Computed values

When CaF$_{2}$ [Pnma, no. 62] is calculated with r2SCAN meta-GGA, the lowest Γ-point phonon frequency excluding acoustic modes (imaginary reported as negative) is 89.65 cm^-1, the mean κ$_{lat}$ (T = 300 K) is 2.873 W/m·K and the mean κ$_{lat}$ of the monoisotopic crystal at room temperature is 2.877 W/m·K. In the lab, CaF2 (cubic, Fm-3m) shows a thermal conductivity of 9.71 W/(m K) (single crystal, 309 K).

When CdZrZn$_{2}$ [P4/mmm, no. 123] is calculated with HSE06 hybrid DFT, the calculated VBM–CBM gap is 0.0 eV.

When MgZnO2 [P-6m2] (+0.8% uniaxial strain along [1-100]) is calculated with PET-MAD-S 1.6 (machine-learned potential), the mean κ$_{lat}$ (T = 300 K) is 28.37 W/m·K, the phonon thermal conductivity perpendicular to the c-axis at room temperature is 24.33 W/m·K, the κ$_{ph}$ ∥ c at room temperature is 36.44 W/m·K and the mean κ$_{lat}$ of the monoisotopic crystal at room temperature is 29.63 W/m·K.

We ran r2SCAN meta-GGA on HfZr2 [P6/mmm] (-1.5% biaxial strain in the (0001) plane) and found that its N(E) within ~0.2 eV of E$_{F}$ is 0.666 states/eV per atom, its average electron speed at the Fermi level is 4.146 10⁵ m/s, its ΔE vs. the undeformed cell is 7.836 meV atom⁻¹ and its mean in-plane stress (negative in compression) is -3.773 GPa.